r2SCAN+rVV10 with HSE06 band edges gives ceria(110) with a gallium phosphide (110) overlayer a valence offset (film less substrate) of 2.58 eV and a conduction offset (film less substrate) of 1.32 eV.
r2SCAN+rVV10 with HSE06 band edges predicts that calcium oxide (100) with a tungsten diselenide (0001) overlayer has a valence offset (film less substrate) of 0.302 eV and a conduction offset (film less substrate) of -3.59 eV.
r2SCAN+rVV10 with HSE06 band edges predicts that rhombohedral lanthanum aluminate (0001) with a beryllium oxide (0001)A overlayer has a valence offset (film less substrate) of 0.461 eV and a conduction offset (film less substrate) of 4.81 eV.
r2SCAN+rVV10 with HSE06 band edges gives Rb<sub>2</sub>PtC<sub>2</sub>(10-10) with a beryllium oxide (10-10) overlayer a valence offset (film less substrate) of -6.05 eV and a conduction offset (film less substrate) of 2.05 eV.
r2SCAN+rVV10 with HSE06 band edges predicts that magnesium tungstate (010) with a titanium dioxide (100) [P4<sub>2</sub>/mnm] overlayer has a valence offset (film less substrate) of 0.240 eV and a conduction offset (film less substrate) of -1.20 eV.
r2SCAN+rVV10 with HSE06 band edges gives Fm-3m BaF2(110) on Fm-3m LiI(110), fit 3 a valence offset (film less substrate) of -3.47 eV and a conduction offset (film less substrate) of 0.403 eV.
r2SCAN+rVV10 with HSE06 band edges gives praseodymium oxybromide (001) with a barium stannate (100) overlayer (remark: 4f levels left out) a valence offset (film less substrate) of 1.90 eV and a conduction offset (film less substrate) of -0.896 eV.
r2SCAN+rVV10 with HSE06 band edges gives tetragonal germanium dioxide (100) with a magnesium oxide (100) overlayer a valence offset (film less substrate) of 0.263 eV and a conduction offset (film less substrate) of 3.21 eV.
r2SCAN+rVV10 with HSE06 band edges gives ScAl<sub>3</sub>N<sub>4</sub>(010) [wurtzite (11-20)] with an AlGaN<sub>2</sub>(100) [wurtzite (11-20)] overlayer a valence offset (film less substrate) of 0.259 eV and a conduction offset (film less substrate) of -0.392 eV.
r2SCAN+rVV10 with HSE06 band edges gives C2/m Al2O3(100) on C2/c CaAl4O7(100) a valence offset (film less substrate) of 0.0485 eV and a conduction offset (film less substrate) of 0.807 eV.
r2SCAN+rVV10 with HSE06 band edges predicts that lead zirconate (100) with a strontium hafnate (001) overlayer, coincidence cell 3 has a valence offset (film less substrate) of -1.44 eV and a conduction offset (film less substrate) of 0.770 eV.
r2SCAN+rVV10 with HSE06 band edges predicts that Fd-3m Si(110) on Pnma GeSe(001) has a valence offset (film less substrate) of 0.0652 eV and a conduction offset (film less substrate) of -0.151 eV.
r2SCAN+rVV10 with HSE06 band edges gives lead iodide (0001) [4H polytype] with a calcium fluoride (111) overlayer a valence offset (film less substrate) of -3.06 eV and a conduction offset (film less substrate) of 4.23 eV.
r2SCAN+rVV10 with HSE06 band edges gives tetragonal hafnium oxide (001) with a strontium fluoride (111) overlayer, coincidence cell 3 a valence offset (film less substrate) of -2.35 eV and a conduction offset (film less substrate) of 0.416 eV.
r2SCAN+rVV10 with HSE06 band edges predicts that F-43m ZnSe(110) on P4mm PbTiO3(100) has a valence offset (film less substrate) of 0.467 eV and a conduction offset (film less substrate) of -0.0485 eV.
r2SCAN+rVV10 with HSE06 band edges gives trigonal silica(01-11) with a ScAlN<sub>2</sub>(110) [wurtzite (10-10)] overlayer a valence offset (film less substrate) of 3.18 eV and a conduction offset (film less substrate) of -0.473 eV.
r2SCAN+rVV10 with HSE06 band edges predicts that magnesium bismuthate (110) with a germanium(110) overlayer has a valence offset (film less substrate) of 1.69 eV and a conduction offset (film less substrate) of 1.29 eV.
r2SCAN+rVV10 with HSE06 band edges gives Fm-3m NaCl(100) on Ibam Na3AgO2(001) a valence offset (film less substrate) of -2.92 eV and a conduction offset (film less substrate) of 1.47 eV.
r2SCAN+rVV10 with HSE06 band edges predicts that Ca<sub>2</sub>Ga<sub>2</sub>O<sub>5</sub>(110) with a potassium fluoride (100) overlayer has a valence offset (film less substrate) of -2.92 eV and a conduction offset (film less substrate) of 1.48 eV.
r2SCAN+rVV10 with HSE06 band edges predicts that KSmS<sub>2</sub>(10-14) with a lead fluoride (110) overlayer, coincidence cell 2 (remark: 4f levels left out) has a valence offset (film less substrate) of -2.12 eV and a conduction offset (film less substrate) of 0.216 eV.
r2SCAN+rVV10 with HSE06 band edges gives lithium selenide (110) with a scandium niobate (110) overlayer a valence offset (film less substrate) of -2.44 eV and a conduction offset (film less substrate) of -0.983 eV.
r2SCAN+rVV10 with HSE06 band edges predicts that chromium nitride (100) with a cobalt(II) oxide (100) overlayer has a valence offset (film less substrate) of -0.989 eV and a conduction offset (film less substrate) of 1.01 eV.
r2SCAN+rVV10 with HSE06 band edges predicts that silver tetrafluoroaurate (100) with a potassium magnesium fluoride (100) overlayer has a valence offset (film less substrate) of -1.99 eV and a conduction offset (film less substrate) of 5.50 eV.
r2SCAN+rVV10 with HSE06 band edges predicts that Fm-3m SrF2(110) on R-3m RbNdS2(10-14), fit 2 (remark: 4f levels left out) has a valence offset (film less substrate) of -4.60 eV and a conduction offset (film less substrate) of 1.40 eV.